Calculated properties

r2SCAN meta-GGA gives Al₃Ho (R3̄m, rhombohedral) a mean Bader charge (Ho) of 1.15 e and a mean Bader charge (Al) of -0.38 e.

r²SCAN+rVV10 predicts that La₄SbSe₂S (Imma, orthorhombic) has a mean Bader charge (La) of 1.56 e, a mean Bader charge (Sb) of -1.69 e, a mean Bader charge (Se) of -1.50 e and a mean Bader charge (S) of -1.57 e.

r²SCAN+rVV10 predicts that TlGdMnS3 (Cmcm) has a mean Bader charge (Tl) of 0.66 e, a mean Bader charge (Gd) of 1.90 e, a mean Bader charge (Mn) of 1.12 e and a mean Bader charge (S) of -1.22 e.

r2SCAN meta-GGA gives Pu₂ThC₂ (R3̄m, rhombohedral) a mean Bader charge (Th) of 1.82 e, a mean Bader charge (Pu) of 1.00 e and a mean Bader charge (C) of -1.91 e.

r2SCAN meta-GGA gives CdRbF₃ (R3̄c, rhombohedral) a mean Bader charge (Rb) of 0.91 e, a mean Bader charge (Cd) of 1.49 e and a mean Bader charge (F) of -0.80 e.

r2SCAN meta-GGA gives Sc2Fe2Si2C (C2/m) a mean Bader charge (Sc) of 1.63 e, a mean Bader charge (Fe) of -0.38 e, a mean Bader charge (Si) of -0.55 e and a mean Bader charge (C) of -1.42 e.

r²SCAN+rVV10 gives C₁₉H₁₇ClO₂ (P1̄, triclinic) a mean Bader charge (C) of 0.09 e, a mean Bader charge (H) of 0.05 e, a mean Bader charge (O) of -1.19 e and a mean Bader charge (Cl) of -0.28 e.

r2SCAN meta-GGA gives La3Au2Sn4 (C2/m) a mean Bader charge (La) of 1.55 e, a mean Bader charge (Au) of -1.22 e and a mean Bader charge (Sn) of -0.55 e.

r2SCAN meta-GGA gives AcNaO₂ (I4₁/amd, tetragonal) a mean Bader charge (Na) of 0.86 e, a mean Bader charge (Ac) of 2.18 e and a mean Bader charge (O) of -1.52 e.

r2SCAN meta-GGA gives SnInSc₄C₂ (P6̄m2, hexagonal) a mean Bader charge (Sc) of 1.65 e, a mean Bader charge (In) of -1.08 e, a mean Bader charge (Sn) of -1.04 e and a mean Bader charge (C) of -2.23 e.

r2SCAN meta-GGA gives Ag₂MgSc₃ (P4/mmm, tetragonal) a mean Bader charge (Sc) of 1.36 e, a mean Bader charge (Mg) of -0.36 e and a mean Bader charge (Ag) of -1.87 e.

r²SCAN+rVV10 gives Re4O9Cl8 (P-1) a mean Bader charge (Re) of 2.63 e, a mean Bader charge (O) of -0.79 e and a mean Bader charge (Cl) of -0.43 e.

r2SCAN meta-GGA predicts that IrScGe₂ (Immm, orthorhombic) has a mean Bader charge (Sc) of 1.63 e, a mean Bader charge (Ir) of -1.46 e and a mean Bader charge (Ge) of -0.09 e.

r²SCAN+U gives FeCaBaF₇ (P2₁/c, monoclinic) a mean Bader charge (Ba) of 1.76 e, a mean Bader charge (Ca) of 1.69 e, a mean Bader charge (Fe) of 2.13 e and a mean Bader charge (F) of -0.80 e.

r2SCAN meta-GGA gives IrCrHgO₆ (C2, monoclinic) a mean Bader charge (Hg) of 1.25 e, a mean Bader charge (Cr) of 2.06 e, a mean Bader charge (Ir) of 2.21 e and a mean Bader charge (O) of -0.92 e.

r2SCAN meta-GGA predicts that GaAu₂Y (R3̄m, rhombohedral) has a mean Bader charge (Y) of 1.83 e, a mean Bader charge (Au) of -1.09 e and a mean Bader charge (Ga) of 0.34 e.